DFT results

MgBeSiO4 (space group I-4) by r2SCAN => cell volume per atom 10.2 A^3/atom